Compound	Symmetry	Case	Functional	Remark	Result
MoP$_{4}$	No. 15	structure optimized with r2SCAN, axes chosen so that b > c > a	r2SCAN + spin-orbit coupling + Boltzmann transport with a constant relaxation time	the same calculation in r2SCAN missed its lab check on Hall coefficients for a constant mean free path; its Fermi surface is small, so slight doping could change this greatly; a component's sign depends on the scattering that is assumed	ordinary weak-field Hall coefficient at 295 K (negative if electron-like) (averaged over directions) -12.0 ×10⁻¹⁰ m³/C
Li$_{2}$PdGa	No. 216	crystal structure from r2SCAN	PBEsol + Boltzmann transport with a constant mean free path	the same calculation in r2SCAN missed its lab check; the mean Hall coefficient's sign depends on the scattering that is assumed	ordinary weak-field Hall coefficient at 295 K (negative if electron-like) -0.075 ×10⁻¹⁰ m³/C
Hf$_{4}$NiP	No. 124	crystal structure from r2SCAN	r2SCAN + spin-orbit coupling + Boltzmann transport with a constant relaxation time	the same calculation in r2SCAN missed its lab check on Hall coefficients for a constant mean free path; a component's sign depends on the scattering that is assumed	ordinary weak-field Hall coefficient at 295 K (negative if electron-like) (field along a) 1.47 ×10⁻¹⁰ m³/C; ordinary weak-field Hall coefficient at 295 K (negative if electron-like) (field along c) -5.80 ×10⁻¹⁰ m³/C; ordinary weak-field Hall coefficient at 295 K (negative if electron-like) (averaged over directions) -0.953 ×10⁻¹⁰ m³/C
Ta$_{5}$Sb$_{4}$	No. 87	crystal structure from r2SCAN	HSE06 + Boltzmann transport with a constant relaxation time	the same calculation in r2SCAN missed its lab check on Hall coefficients for a constant mean free path; a component's sign depends on the scattering that is assumed	ordinary weak-field Hall coefficient at 295 K (negative if electron-like) (field along a) -0.927 ×10⁻¹⁰ m³/C; ordinary weak-field Hall coefficient at 295 K (negative if electron-like) (field along c) -15.6 ×10⁻¹⁰ m³/C; ordinary weak-field Hall coefficient at 295 K (negative if electron-like) (averaged over directions) -5.83 ×10⁻¹⁰ m³/C
PtSn4-type IrSn$_{4}$	-	r2SCAN-optimized geometry with lattice parameters c < a < b	r2SCAN + Boltzmann transport with a constant relaxation time	this method missed its lab check on Hall coefficients for a constant mean free path	ordinary weak-field Hall coefficient at 295 K (negative if electron-like) (field along a) 3.18 ×10⁻¹⁰ m³/C; ordinary weak-field Hall coefficient at 295 K (negative if electron-like) (field along b) 6.48 ×10⁻¹⁰ m³/C; ordinary weak-field Hall coefficient at 295 K (negative if electron-like) (field along c) 5.64 ×10⁻¹⁰ m³/C; ordinary weak-field Hall coefficient at 295 K (negative if electron-like) (averaged over directions) 5.10 ×10⁻¹⁰ m³/C
BaBi$_{3}$	No. 221	crystal structure from r2SCAN	r2SCAN + spin-orbit coupling + Boltzmann transport with a constant relaxation time	the same calculation in r2SCAN missed its lab check on Hall coefficients for a constant mean free path; without dispersion, so weakly bound layers or chains may lie too far apart; the lattice has imaginary phonons at 295 K in one or more functionals	ordinary weak-field Hall coefficient at 295 K (negative if electron-like) 4.57 ×10⁻¹⁰ m³/C
Li$_{2}$RhAl	No. 216	crystal structure from r2SCAN	PBEsol + Boltzmann transport with a constant mean free path	the same calculation in r2SCAN missed its lab check; the mean Hall coefficient's sign depends on the scattering that is assumed	ordinary weak-field Hall coefficient at 295 K (negative if electron-like) -0.244 ×10⁻¹⁰ m³/C
YZnSn2	P4/nmm	r2SCAN structure	r2SCAN + spin-orbit coupling + Boltzmann transport with a constant relaxation time	the same calculation in r2SCAN missed its lab check on Hall coefficients for a constant mean free path	ordinary weak-field Hall coefficient at 295 K (negative if electron-like) (field along a) 0.199 ×10⁻¹⁰ m³/C; ordinary weak-field Hall coefficient at 295 K (negative if electron-like) (field along c) 0.638 ×10⁻¹⁰ m³/C; ordinary weak-field Hall coefficient at 295 K (negative if electron-like) (averaged over directions) 0.345 ×10⁻¹⁰ m³/C
Sc$_{3}$RhC$_{4}$	No. 12	r2SCAN-optimized geometry with lattice parameters c < a < b	HSE06 + Boltzmann transport with a constant mean free path	the same calculation in r2SCAN missed its lab check; so anisotropic that a polycrystal's value can lie far from the mean	ordinary weak-field Hall coefficient at 295 K (negative if electron-like) (averaged over directions) 11.4 ×10⁻¹⁰ m³/C
Ca$_{2}$Cu	No. 62	relaxed using the r2SCAN functional, b the shortest axis and c the longest	LAK + Boltzmann transport with a constant relaxation time	the same calculation in r2SCAN missed its lab check on Hall coefficients for a constant mean free path; without dispersion, so weakly bound layers or chains may lie too far apart	ordinary weak-field Hall coefficient at 295 K (negative if electron-like) (field along a) -1.72 ×10⁻¹⁰ m³/C; ordinary weak-field Hall coefficient at 295 K (negative if electron-like) (field along b) 0.491 ×10⁻¹⁰ m³/C; ordinary weak-field Hall coefficient at 295 K (negative if electron-like) (field along c) -0.458 ×10⁻¹⁰ m³/C; ordinary weak-field Hall coefficient at 295 K (negative if electron-like) (averaged over directions) -0.562 ×10⁻¹⁰ m³/C
MnP-type PdSi	-	relaxed using the r2SCAN functional, b the shortest axis and c the longest	LAK + Boltzmann transport with a constant relaxation time	the same calculation in r2SCAN missed its lab check on Hall coefficients for a constant mean free path	ordinary weak-field Hall coefficient at 295 K (negative if electron-like) (field along a) 0.480 ×10⁻¹⁰ m³/C; ordinary weak-field Hall coefficient at 295 K (negative if electron-like) (field along b) -3.01 ×10⁻¹⁰ m³/C; ordinary weak-field Hall coefficient at 295 K (negative if electron-like) (field along c) 0.489 ×10⁻¹⁰ m³/C; ordinary weak-field Hall coefficient at 295 K (negative if electron-like) (averaged over directions) -0.680 ×10⁻¹⁰ m³/C
LaPtGe	No. 109	crystal structure from r2SCAN	HSE06 + Boltzmann transport with a constant relaxation time	the same calculation in r2SCAN missed its lab check on Hall coefficients for a constant mean free path	ordinary weak-field Hall coefficient at 295 K (negative if electron-like) (field along a) 4.52 ×10⁻¹⁰ m³/C; ordinary weak-field Hall coefficient at 295 K (negative if electron-like) (field along c) 0.382 ×10⁻¹⁰ m³/C; ordinary weak-field Hall coefficient at 295 K (negative if electron-like) (averaged over directions) 3.14 ×10⁻¹⁰ m³/C